formula & symmetry & case & functional & remark & result \\
\hline
zirconium ditelluride & C2/m & (001) surface plane, 14.5 Å thick & PBEsol & - & surface formation energy 1.11 J m-2 \\
Pb6Se5Te & P-3m1 & Pb-site Bi (site 1 of 3), 1/18 substitution & PET-OMAD-S (machine-learned potential) & - & substitutional energy 0.54 eV \\
Pt2Si & P-62m & Ge substituting for Si (site 1 of 2), 11.1% Ge & HSE06 & - & electronic density of states near the Fermi level (within about 0.4 eV) 0.139 states/eV per atom \\
CaGeZn & P63/mmc & - & PBEsol & - & formation energy -0.56 eV per atom \\
Ga2MgN4Si & I-42m & Ga-site In, 1/10 substitution & r²SCAN & - & substitutional energy 1.40 eV \\
NbS8SnTi2 & C2 & 2D slab, 1 layer thick & r²SCAN & doubtful: it includes the strain energy of another functional's geometry & formation energy -1.12 eV per atom \\
C4CoHgN4Se4 & P1 & N-site P, 1/8 substitution & r²SCAN & - & net magnetic moment of the simulation cell (spin only) 6 μB; highest spin magnetic moment among all atomic sites 2.481 μB \\
C2PbSnTi4 & P2/m & - & r²SCAN & - & calculated density 7.292 g cm⁻³; ⟨dNN⟩ 2.358 Å; a-axis lattice constant 5.546 Å; unit-cell edge length b 3.199 Å; unit-cell parameter c 7.192 Å; angle between the a and c axes of the conventional cell 104.9 ° \\